Task: estimate the r2SCAN with a full core hole result for an O atom (neighbours Ga at 1.92 Å (which has 4 O), Ga at 1.97 Å (5 O), Ga at 1.98 Å (4 O), In at 2.43 Å (6 O)) in amorphous In-Ga-Zn oxide (In:Ga:Zn = 2:3:1) (defect-free, quenched sample 6, 1 eV broadening, energy scale calibrated to ZnO's measured peak) (remark: not checked against measurements; a learned potential made the glass).
Answer: peak cross-section of the O K-edge absorption (1st of 2 peaks) 1.45 Mb and peak cross-section of the O K-edge absorption (2nd of 2 peaks) 0.95 Mb